DFT results

Sr₆P₃N in R3̄c, no. 167 was studied in DFT (r2SCAN), where its magnetic moment equals 0.00 μB per atom.

K₂SrNb₂O₇ in I4/mmm, no. 139 was studied in r2SCAN+rVV10, where its magnetic moment equals 0.00 μB per atom.

Within DFT (r2SCAN), CoNb8Mo3O32 in P1 (remark: the magnetic order is undecided) is found to have a magnetic moment of 0.07 μB per atom.

Fe₅Ni₄ in I4/mmm, no. 139 was studied in DFT (r2SCAN), where its magnetic moment equals 1.87 μB per atom.

Y₃CBi in Cmmm, no. 65 was studied in DFT (r2SCAN), where its magnetic moment equals 0.00 μB per atom.

ordered CdTe₀.₂S₀.₈ in R3m, no. 160 was studied in r2SCAN+rVV10, where its magnetic moment equals 0.00 μB per atom.

Cu₂InBSe₄ in I4̄2m, no. 121 was studied in DFT (r2SCAN), where its magnetic moment equals 0.00 μB per atom.

Within DFT (r2SCAN), Hf27Zr26NbN54 in P-1 is found to have a magnetic moment of 0.00 μB per atom.

Within r2SCAN+U, Li5Ni3Mn2O10 in P-1 is found to have a magnetic moment of 0.05 μB per atom.

ordered AuTe₀.₅S₀.₅ in Cm, no. 8 was studied in r2SCAN+rVV10, where its magnetic moment equals 0.00 μB per atom.

Sc₄Pb₂C in I4/mmm, no. 139 was studied in DFT (r2SCAN), where its magnetic moment equals 0.00 μB per atom.

Within hybrid DFT (HSE06), scandium sesquioxide (Sc₂O₃) in R3̄c, no. 167 is found to have a magnetic moment of 0.00 μB per atom.

Within DFT (r2SCAN), Hf₃ZrO in C2/m, no. 12 is found to have a magnetic moment of 0.00 μB per atom.

Within DFT (r2SCAN), La₃Rh₆Sb₅ in Pmmn, no. 59 is found to have a magnetic moment of 0.00 μB per atom.

Within DFT (r2SCAN), ZrAu₃ in Pmmn, no. 59 is found to have a magnetic moment of 0.00 μB per atom.

Within DFT (r2SCAN), barite-type barium selenate is found to have a magnetic moment of 0.00 μB per atom.